Calculated properties

Crystal & Theory & Remark & Interfacial work of separation [J m⁻²] \\
\hline
P4/mmm TiAl(101) on Pnma GdScO3(110) & r²SCAN+rVV10 & this method failed a lab check: work of separation & 2.02 \\